At the r²SCAN+rVV10 shifted to the HSE06 gap level, C<sub>14</sub>H<sub>13</sub>N<sub>3</sub>OS in #2 shows a refractive index in the long-wavelength limit of 1.83, an electronic part of the relative permittivity (ε<sub>el</sub>) of 3.33, a n(589 nm) of 1.88, an optical anisotropy Δn in the long-wavelength limit of 0.427, a birefringence at a wavelength of 589 nm of 0.485 and an Abbe's number of 19.
At the r²SCAN shifted to the HSE06 gap level, NaNS<sub>2</sub>O<sub>4</sub>F<sub>2</sub> in #14 shows a refractive index in the long-wavelength limit of 1.51, an electronic part of the relative permittivity (ε<sub>el</sub>) of 2.29, a n(589 nm) of 1.52, an optical anisotropy Δn in the long-wavelength limit of 0.067, a birefringence at a wavelength of 589 nm of 0.072 and an Abbe's number of 72.
At the r²SCAN+rVV10 shifted to the HSE06 gap level, WF6 in Pnma shows a refractive index in the long-wavelength limit of 1.63, an electronic part of the relative permittivity (ε<sub>el</sub>) of 2.67, a n(589 nm) of 1.65, an optical anisotropy Δn in the long-wavelength limit of 0.002, a birefringence at a wavelength of 589 nm of 0.002 and an Abbe's number of 44.
At the r²SCAN+rVV10 shifted to the HSE06 gap level, RbGeVTe<sub>3</sub> in #11 shows a refractive index in the long-wavelength limit of 3.46, an electronic part of the relative permittivity (ε<sub>el</sub>) of 12.0, a n(589 nm) of 3.22, an optical anisotropy Δn in the long-wavelength limit of 1.189, a birefringence at a wavelength of 589 nm of 0.776 and a direct absorption onset at α = 1 μm⁻¹ of 0.70 eV.
At the r²SCAN+rVV10 shifted to the HSE06 gap level, Pb<sub>3</sub>O<sub>2</sub>(CO<sub>3</sub>) in #62 shows a refractive index in the long-wavelength limit of 2.18, an electronic part of the relative permittivity (ε<sub>el</sub>) of 4.77, a n(589 nm) of 2.27, an optical anisotropy Δn in the long-wavelength limit of 0.144, a birefringence at a wavelength of 589 nm of 0.174 and an Abbe's number of 19.
At the r²SCAN shifted to the HSE06 gap level, K<sub>2</sub>Zr(IO<sub>3</sub>)<sub>6</sub> in #148 shows a refractive index in the long-wavelength limit of 1.97, an electronic part of the relative permittivity (ε<sub>el</sub>) of 3.88, a n(589 nm) of 2.02, an optical anisotropy Δn in the long-wavelength limit of 0.077, a birefringence at a wavelength of 589 nm of 0.081 and an Abbe's number of 26.
At the r²SCAN+U shifted to the HSE06 gap level, KMnO₂ in P2₁/m shows a refractive index in the long-wavelength limit of 1.86, an electronic part of the relative permittivity (ε<sub>el</sub>) of 3.46, a n(589 nm) of 1.91, an optical anisotropy Δn in the long-wavelength limit of 0.295, a birefringence at a wavelength of 589 nm of 0.335 and an Abbe's number of 25.
At the r²SCAN shifted to the HSE06 gap level, CuCd<sub>2</sub>TeO<sub>6</sub> in #12 shows a refractive index in the long-wavelength limit of 2.10, an electronic part of the relative permittivity (ε<sub>el</sub>) of 4.43, a n(589 nm) of 2.20, an optical anisotropy Δn in the long-wavelength limit of 0.141, a birefringence at a wavelength of 589 nm of 0.223 and a direct absorption onset at α = 1 μm⁻¹ of 2.90 eV.